Crystal  Space group  Case  Method  Remark  Result
URh2B2C  I4/mmm  -  DFT-PBEsol  -  DOS near EF (about ±0.4 eV) 1.063 states/eV per atom; spin polarization near the Fermi level 57.57 %; largest single-site spin moment (m_max) 1.539 Bohr magnetons
Cs2SrMnBr6  P-3m1  -  r2SCAN+rVV10  -  volume per atom 36.3 Å3/atom
glaserite-type Cs3Mo2NaO8  -  neutral oxygen-site vacancy (2-fold site), relative to the pure elements, supercell of 28 atoms  DFT (r2SCAN)  -  E_f 5.06 eV
P2Se  P21/m  Sb substituting for Se, 1 in 8  HSE06+D3(BJ)  doubtful: the moment doesn't fit the electron count, so bands are partly filled on this k-mesh  computed gap between the highest occupied and lowest unoccupied levels 0.000 eV; net spin magnetization integrated over the cell 0.750 Bohr magnetons; largest single-site spin moment (m_max) 0.334 Bohr magnetons
Co3GaSc2  P63/mmc  -  DFT (r2SCAN)  -  volume per atom 14.5 Å3/atom
AuHfIn  P-6m2  -  HISS  doubtful  DOS near EF (about ±0.4 eV) 0.345 states/eV per atom
AsCu2O4  I41/amd  neutral native oxygen interstitial, relative to the pure elements, supercell of 28 atoms  DFT-PBEsol  -  E_f 0.90 eV
AgAs8Ba4Cu4Li3  I-42m  -  SevenNet-0 (machine-learned potential)  -  G_VRH 22.43 GPa; isotropic Young's modulus in the Voigt–Reuss–Hill (VRH) scheme 59.88 GPa; frequency of the highest optical mode at Γ in the computed cell 312.6 1/cm; enthalpy of mixing ΔH_mix from the P4/nmm end members BaAgCuAs2 and BaLiCuAs2 -1.623 meV atom⁻¹; Voigt-Reuss-Hill Poisson ratio ν_VRH 0.335; longitudinal sound speed in the polycrystalline material 3.899 km s⁻¹
Ir2Pt  -  (010)-cut slab, film thickness ~12 Å  PBEsol+SOC  -  DOS near EF (about ±0.2 eV) 1.094 states/eV per atom
Co2Ni3Pt5  C2/m  -  PBEsol+SOC  -  DOS near EF (about ±0.2 eV) 1.315 states/eV per atom; largest single-site spin moment (m_max) 1.869 Bohr magnetons; maximum absolute m_orb over all atomic sites 0.096 Bohr magnetons
MgNi2Ta  P4/mmm  (110) surface, 8.7 Å thick film  hybrid DFT (HSE06)  doubtful: it includes the strain energy of another functional's geometry  specific surface energy 1.73 J/m2
Ir2ZnGa  P4/mmm  -  MACE-MPA-0 (machine-learned potential)  -  compression modulus 227 GPa